According to TASK on r²SCAN geometries, R3m InGaZnO4 with 11.1% of the In atoms replaced by V (1.4×10²¹ cm⁻³) (Ga and Zn on separate crystal planes, periodically arranged neutral dopants, cell fixed to the undoped r2SCAN one, site point group m, spin-orbit interaction omitted) (remark: not checked against measurements; another form is close in energy, and other methods may prefer it; the relaxation didn't fully converge) has a computed mean position of the lowest majority-spin V d level in the band gap above the VBM of 1.64 eV, a computed bottom of the lowest majority-spin V d level in the gap (above the valence band edge) of 1.59 eV, a computed upper edge of the lowest majority-spin V d impurity band in the gap above the valence band edge of 1.70 eV, a filling of the lowest in-gap V d level (majority spin) of 100 % and a share on V of the lowest majority-spin V d level in the gap of 87 %. At the TASK on r²SCAN geometries level, V-substituted β-Ga2O3 (C2/m, V on Ga sites, V/(V+Ga) = 8.33 at.%, 3.2×10²¹ cm⁻³) (periodic neutral impurity centers, 6 O in the first coordination shell, pristine r2SCAN lattice vectors, non-SOC calculation) (remark: not checked against measurements) shows a computed mean position of the lowest majority-spin V d level in the band gap above the VBM of 2.52 eV, a computed bottom of the lowest majority-spin V d level in the gap (above the valence band edge) of 2.30 eV, a computed upper edge of the lowest majority-spin V d impurity band in the gap above the valence band edge of 2.73 eV, a filling of the lowest in-gap V d level (majority spin) of 100 % and a share on V of the lowest majority-spin V d level in the gap of 87 %. According to DFT (r2SCAN), P63mc 4H-SiC with 2.78% V occupancy of the Si sublattice (1.3×10²¹ cm⁻³) (charge-neutral periodic doping, quasicubic site bonded to 4 carbon atoms, cell fixed to the undoped r2SCAN lattice, dopant site symmetry m, no spin-orbit interaction) (remark: not checked against measurements; another form is close in energy, and other methods may prefer it) has a computed mean position of the lowest majority-spin V d level in the band gap above the VBM of 1.17 eV, a computed bottom of the lowest majority-spin V d level in the gap (above the valence band edge) of 1.08 eV, a computed upper edge of the lowest majority-spin V d impurity band in the gap above the valence band edge of 1.24 eV, a filling of the lowest in-gap V d level (majority spin) of 100 % and a share on V of the lowest majority-spin V d level in the gap of 82 %.